Computed values

formula & space group & system & method & remark & result \\
\hline
LuNi2B2C & I4/mmm & N substituting for B, 25% N & PBE & doubtful: the average over energy may be far from the value at the Fermi level itself, and can even change the other way & near-Fermi-level density of states (DOS, window half-width ≈ 0.4 eV) 0.451 states/eV per atom \\
In2Ga4P3Sb3 & Pmm2 & Si substituting for Ga (next to 4 Sb), 1 in 8 & WC & - & near-Fermi-level density of states (DOS, window half-width ≈ 0.4 eV) 0.146 states/eV per atom \\
hexagonal TaWSe$_4$ & #187 & - & r2SCAN & - & near-Fermi-level density of states (DOS, window half-width ≈ 0.4 eV) 0.340 states/eV per atom \\
hcp aluminum & #194 & neutral Al interstitial (Al$_{\mathrm{i}}$), 48 atoms per supercell & r2SCAN & doubtful & near-Fermi-level density of states (DOS, window half-width ≈ 0.4 eV) 0.409 states/eV per atom \\
hexagonal LaIrCd & #189 & - & PBEsol & - & near-Fermi-level density of states (DOS, window half-width ≈ 0.4 eV) 0.525 states/eV per atom \\
insizwaite (platinum dibismuthide) & - & - & rev-vdW-DF2 & - & near-Fermi-level density of states (DOS, window half-width ≈ 0.4 eV) 0.327 states/eV per atom \\
monoclinic Ag$_5$CuSn$_2$ & #6 & biaxially strained by +0.8% in the ordered crystal's own (001) plane & optB86b-vdW & - & near-Fermi-level density of states (DOS, window half-width ≈ 0.4 eV) 0.268 states/eV per atom \\
TiS2 & - & Al substituting for Ti in a sheet, 25% Al & PBEsol & doubtful & near-Fermi-level density of states (DOS, window half-width ≈ 0.4 eV) 0.240 states/eV per atom \\
KNa4Ba & P-6m2 & - & PBE & - & near-Fermi-level density of states (DOS, window half-width ≈ 0.4 eV) 0.750 states/eV per atom \\
orthorhombic FeTe (iron telluride) & #67 & Ga replacing Fe (GaFe), biaxial ε$_∥$ = -2.4% on (001), doping level 1/16 & LDA & - & near-Fermi-level density of states (DOS, window half-width ≈ 0.4 eV) 0.908 states/eV per atom; spin polarization around the Fermi energy -1.34 %; cell spin magnetic moment 1.623 μ_B; largest single-site spin moment (m$_{max}$) 1.789 μ_B \\
cubic NaAu$_2$ & #227 & Ag replacing Au (AgAu), substitution level 1/16 & rSCAN & doubtful: the k-mesh, or the interpolation on it, may be too coarse & near-Fermi-level density of states (DOS, window half-width ≈ 0.4 eV) 0.253 states/eV per atom \\
trigonal MoSi$_4$C$_5$ & #156 & neutral C-on-Si antisite defect (CSi) (site 2 of 4), 40 atoms per supercell & LDA & doubtful: the average over energy may be far from the value at the Fermi level itself, and can even change the other way & near-Fermi-level density of states (DOS, window half-width ≈ 0.4 eV) 0.225 states/eV per atom \\
Ni2In-type Zr$_2$Al & - & neutral missing Al atom (VAl), 36 atoms per supercell & PBE & - & near-Fermi-level density of states (DOS, window half-width ≈ 0.4 eV) 0.996 states/eV per atom \\
BaHfCCl & R3m & Sr substituting for Ba, 25% Sr & PBEsol & - & near-Fermi-level density of states (DOS, window half-width ≈ 0.4 eV) 0.384 states/eV per atom \\
NbSiC2 & P3m1 & Zr substituting for Nb (site 3 of 3), 1 in 9 & rev-vdW-DF2 & - & near-Fermi-level density of states (DOS, window half-width ≈ 0.4 eV) 0.347 states/eV per atom \\
trigonal CSi$_3$ & #156 & - & PW91 & - & near-Fermi-level density of states (DOS, window half-width ≈ 0.4 eV) 0.189 states/eV per atom \\
SnGe4C & P3m1 & neutral Ge vacancy (next to 4 Ge), 24-atom cell & LDA & - & near-Fermi-level density of states (DOS, window half-width ≈ 0.4 eV) 0.265 states/eV per atom \\
ZrTiCSe & R3m & neutral Ti-on-Zr antisite, 28-atom cell & PBEsol & - & near-Fermi-level density of states (DOS, window half-width ≈ 0.4 eV) 0.397 states/eV per atom \\
trigonal Co$_4$Ag$_5$Sn$_3$ & #156 & - & PBE & - & near-Fermi-level density of states (DOS, window half-width ≈ 0.4 eV) 0.765 states/eV per atom; spin polarization around the Fermi energy -50.68 %; largest single-site spin moment (m$_{max}$) 1.745 μ_B \\
W2NbS4Se2 & Cm & Cl substituting for S (site 3 of 4), 8.33% Cl & PBE & - & near-Fermi-level density of states (DOS, window half-width ≈ 0.4 eV) 0.227 states/eV per atom \\
A15 Nb3Ga & Pm-3n & Sb substituting for Ga, 1 in 8 & PW91 & - & near-Fermi-level density of states (DOS, window half-width ≈ 0.4 eV) 1.196 states/eV per atom \\
TiVO4 & Cmmm & neutral V-on-Ti antisite, 24-atom cell & PBEsol & doubtful: the average over energy may be far from the value at the Fermi level itself, and can even change the other way & near-Fermi-level density of states (DOS, window half-width ≈ 0.4 eV) 0.458 states/eV per atom; spin polarization around the Fermi energy 83.77 % \\
Cr3Ga & Pm-3n & - & PBEsol & - & near-Fermi-level density of states (DOS, window half-width ≈ 0.4 eV) 0.651 states/eV per atom \\
MgZrNi2In & Cmmm & - & PBEsol & - & near-Fermi-level density of states (DOS, window half-width ≈ 0.4 eV) 0.603 states/eV per atom \\
orthorhombic Si$_4$CGe$_3$ & #38 & - & GFN1-xTB (tight binding) & - & near-Fermi-level density of states (DOS, window half-width ≈ 0.4 eV) 0.178 states/eV per atom \\
trigonal Ta$_2$Nb$_3$Mo & #164 & - & PBE & - & near-Fermi-level density of states (DOS, window half-width ≈ 0.4 eV) 1.058 states/eV per atom \\
PtZn & C2/m & - & LDA & - & near-Fermi-level density of states (DOS, window half-width ≈ 0.4 eV) 0.224 states/eV per atom; direction-averaged ω$_p$ 7.360 eV; directionally averaged resistivity–mean free path product 10.83 10⁻¹⁶ Ω m² \\
Nb3Mo3Al2 & Pmm2 & - & LDA & doubtful & near-Fermi-level density of states (DOS, window half-width ≈ 0.4 eV) 0.807 states/eV per atom \\
orthorhombic Ru$_2$Pt & #71 & neutral missing Ru atom (VRu), 27 atoms per supercell & r2SCAN & - & near-Fermi-level density of states (DOS, window half-width ≈ 0.4 eV) 0.999 states/eV per atom \\
CaF2-type cobalt disilicide & - & Au replacing Co (AuCo), substitution level 1/8 & r2SCAN+rVV10 & - & near-Fermi-level density of states (DOS, window half-width ≈ 0.4 eV) 0.247 states/eV per atom \\
trigonal TaMoS$_3$Se & #156 & Sc replacing Ta (ScTa), substitution level 1/4 & LDA & - & near-Fermi-level density of states (DOS, window half-width ≈ 0.4 eV) 0.263 states/eV per atom \\
CN2Nb2W & P3m1 & V_W⁰ center, simulation box of 24 atoms & PBE & - & near-Fermi-level density of states (DOS, window half-width ≈ 0.4 eV) 0.373 states/eV per atom \\